O2 as a molecular interstitial in an amorphous InGaZnO4 matrix, site next to a void, relaxing at q = 0 to triplet O2 with no O–metal bonds, Fermi level at the CBM, referenced to gas-phase O2; HSE06 hybrid DFT (remark: a learned potential made the glass; not checked against measurements, and a related check on crystals missed; without dispersion; one site in one model); charged-state formation energy (q = -1): 0.22 eV; charged-state formation energy (q = -2): -0.03 eV
regular Al-O bond near the interface of orthorhombic Hf0.5Zr0.5O2(100) on amorphous Al2O3, 1.1 Å into the amorphous Al2O3 from interface 1, total charge 0, reaction: Al-O + H2 → Al-H + H-O; RPBE (remark: one path at one site in one model; an end point may not be fully relaxed; not checked against measurements); barrier for the forward reaction: 0.58 eV; energy of the transition state relative to the final state: 0.19 eV; energy of reaction (final minus initial state): 0.39 eV
AlN (aluminum nitride), Zr_Al, net magnetization 0 μB (q = +1), 1 μB (q = 0); r2SCAN meta-GGA (remark: this method missed its lab check); donor level (+/0) above Ev: 4.07 eV; donor ionization energy (+/0): 0.84 eV
0.25 ML O(hcp)/Ru(0001)-(2×2), surface Ru atom (bonded to 9 Ru, and to C and Al of the adsorbate; 1.1 Å below the adsorbate-free surface's top heavy atom) beside intact adsorbed AlMe3, θ = 0.99 nm⁻²; r²SCAN on r²SCAN+rVV10 geometries (remark: partly dissociated, with a bond stretched by over 18%; at best metastable, as a reacted form is lower); ground-state QTAIM charge of Ru: -0.12 e; QTAIM charge of Ru in the presence of the core hole, including the hole's charge: -0.38 e